compound & space group & system & functional & remark & result & expt. \\
\hline
Au$_{2}$GaMn & Fm$\bar{3}$m, #225 & - & BEEF-vdW & - & density of states N(E) averaged over approximately E$_{F}$ ± 0.4 eV 0.430 states/eV per atom; DOS spin polarization near E$_{F}$ -21.49 %; largest on-site spin moment 4.007 μB & - \\
Ag$_{8}$Si & C2/m, #12 & - & HSE06 & - & calculated electronic band gap 0.00 eV & - \\
marcasite-type ruthenium dinitride & - & molybdenum dopant on a ruthenium site, 1 in 8 & r2SCAN & - & density of states N(E) averaged over approximately E$_{F}$ ± 0.4 eV 0.359 states/eV per atom & - \\
NbSe$_{2}$Te$_{2}$Zr & P2/m, #10 & bismuth dopant on a tellurium site, 1 in 8 & HSE06+D3(BJ) & doubtful: the cells may differ in a second way, such as a distortion that only some of them made, so their differences needn't come from the stated change & density of states N(E) averaged over approximately E$_{F}$ ± 0.4 eV 0.373 states/eV per atom & - \\
AgCoCu$_{2}$In & Cmcm, #63 & - & MACE-MPA-0 (machine-learned potential) & - & atomic volume 15.0 A^3/atom & - \\
ordered Zr$_{0.5}$Ti$_{1.5}$C & P$\bar{3}$m1, #164 & neutral zirconium vacancy, 36-atom cell & r²SCAN+D3(BJ)-ATM & doubtful: the average over energy may be far from the value at the Fermi level itself, and can even change the other way & density of states N(E) averaged over approximately E$_{F}$ ± 0.4 eV 0.791 states/eV per atom & - \\
ordered ScSe$_{0.2}$S$_{0.8}$ & R$\bar{3}$m, #166 & tellurium dopant on a selenium site, 1 in 4 & r2SCAN & - & substitution energy 1.36 eV & - \\
CuInS2 & R3m & (11-20) surface, 3.9 Å film & LDA & - & VBM depth below vacuum 5.69 eV & CuInS2 (I-42d): ionisation energy = 5.05 eV \\